Compound	Symmetry	Case	Theory	Result
alpha-lithia	-	biaxially strained by -1% in the (001) plane	LDA	total energy per atom referenced to zero strain 1.325 meV per atom; mean in-plane normal stress in the tension-positive convention -2.508 GPa
cubic indium(III) phosphide	F-43m, cubic	uniaxial strain ε = -1% along [111]	GFN1-xTB (tight binding)	total energy per atom referenced to zero strain 0.706 meV per atom; axial stress under uniaxial loading (tensile positive) -0.856 GPa
AlSb	F-43m	+1.8% shear strain between [001] and [110]	MACE-MPA-0 (machine-learned potential)	total energy per atom referenced to zero strain 0.980 meV per atom; τ 0.586 GPa
tetragonal AlGaN<sub>2</sub>	P4/mmm, tetragonal	uniaxial strain ε = -0.75% along [110]	revPBE+D3(BJ)	total energy per atom referenced to zero strain 0.520 meV per atom; axial stress under uniaxial loading (tensile positive) -2.560 GPa